Computed values

crystal	symmetry	case	functional	remark	surface energy [J/m2]
cubic Al₄SbAs₃	P-43m	(331)-oriented surface	r2SCAN+rVV10	-	1.09
rhombohedral HgZnTeS	R3m	(11-20)-oriented surface	r2SCAN+rVV10	-	0.38
cubic MoCr₂	Fd-3m	(331)-oriented surface, nonmagnetic calculation	r2SCAN+rVV10	-	3.65
Ba2Bi2O5	P21/c	(100) surface	r²SCAN	-	0.31
Nb5Ga3	I4/mcm	(001) surface	GGA-PBEsol	-	2.34
rhombohedral ThHf₂Co₉	R-3m	(02-21)-oriented surface	r²SCAN	-	2.14
hexagonal Mn₃Pt	P6₃/mmc	(20-21)-oriented surface	r²SCAN	-	1.61
cubic NiInSb	F-43m	(111)-oriented surface, nonmagnetic calculation	r2SCAN+rVV10	-	0.82
double perovskite Ca₂ScTaO₆	-	(11-3)-oriented surface	r²SCAN	-	1.43
orthorhombic DyTcFe	Imma	(001)-oriented surface	r²SCAN	-	1.85
tetragonal WMoSi₄	P4/mmm	(110)-oriented surface	r²SCAN	-	2.37
monoclinic Sc₄SiTe₃	P2/c	(011)-oriented surface	r2SCAN+rVV10	-	0.87
Hf2Ge	I4/mcm	(112) surface	r²SCAN	-	2.12
monoclinic FeCoSi	C2/m	(100)-oriented surface	r²SCAN	-	1.84
double perovskite Ca₂ScNbO₆	-	(001)-oriented surface	r²SCAN	-	1.30
AgZnInTe3	Cm	(51-2) surface	r²SCAN	-	0.29
orthorhombic CaBeSe₂	Fdd2	(100)-oriented surface	r²SCAN	-	0.32
orthorhombic Ga₄SbP₃	Amm2	(111)-oriented surface	r2SCAN+rVV10	-	0.95
trigonal BaMg₂P₂	P-3m1	(10-11)-oriented surface	r2SCAN+rVV10	-	0.64
cubic Sr₃Sn₅O₁₂	Ia-3d	(110)-oriented surface	r²SCAN	perhaps lowered by a distortion	0.43
trigonal Ta₂C	P-31m	(11-22)-oriented surface	r²SCAN	-	3.25
Dy2O2(SO4)	C2/c	(310) surface	r²SCAN	-	0.77
monoclinic RbO₃	P2₁/c	(100)-oriented surface	r²SCAN	may be polar	0.19
ScNi2Ge	Fm-3m	(331) surface, no spin	r²SCAN	-	1.45